Simulation summary

| compound | space group | method | remark | result |
|---|---|---|---|---|
| zinc-blende MnSe | F-43m | HSE06 | - | net spin moment 0.0 μB/atom |
| NaNi2S3 | R-3m | r2SCAN | without LO-TO splitting | highest phonon wavenumber at q = 0 (without LO–TO splitting) 387 cm⁻¹ |
| Sr2MgCd2 | C2/m | r2SCAN | - | α_sol (flat surface) 30 %; quasi-static Q_LSPR (−ε1/ε2) at 350 nm 0.61; R at 350 nm 46 %; light transmittance τv of a layer of thickness 10 nm under daylight illumination 47 %; difference in reflectivity between polarization directions at a wavelength of 350 nm 2 points; median-to-maximum ratio of the plasma frequencies along the three principal axes 0.99 |
| RbLi2LaF6 | P4/mmm | r2SCAN | - | static relative permittivity 24 |
| LiMnS2 | Pnnm | r2SCAN | - | net spin moment 0.0 μB/atom |
| Ti2TaB | Cmcm | a learned potential, which relaxed it where DFT didn't | - | equilibrium volume predicted by a machine-learned interatomic potential 14.42 Å³ per atom; MLFF formation energy at the MLFF-optimized geometry -0.356 eV/atom; ML-potential energy above competing phases at the potential's own optimised structure 87 meV per atom |
| LaIr2B2C | I4/mmm | isotropic Eliashberg theory in PBEsol | - | superconducting Tc within the isotropic approximation to Eliashberg theory 0.0 K |
| MgAuGe | F-43m | PBE | - | formation energy per atom -0.4 eV/atom |
| CaHfS3 | Cmcm | PBEsol | - | average volume per atom 21 Å³ per atom |
| Rb2Ga2As2O7 | P-3m1 | HSE06 | - | calculated VBM–CBM gap 5.5 eV |
| Zn8BN | P3m1 | r2SCAN | - | calculated VBM–CBM gap 0.0 eV |
| Ta6NbAl | R-3m | r2SCAN, from the Fermi surface | - | mean plasma energy ħω_p 5.10 eV |
| In4SiS4 | I-4 | r2SCAN+rVV10 | - | average volume per atom 27 Å³ per atom |
| oxonium nitrate ((H3O)NO3) | R3 | BSE on r2SCAN | - | X-ray linear dichroism (XLD) at the nitrogen K edge 21.876 Mb; BSE depth of the lowest-energy N K-edge XAS peak below the CBM 7.1 eV |
| Cs2Cu3InS4 | C222 | r2SCAN | - | net spin moment 0.0 μB/atom |
| Sr2Pt | R-3m | phonons alone in PBEsol, at 300 K | - | electron MFP at room temperature 20.7 nm |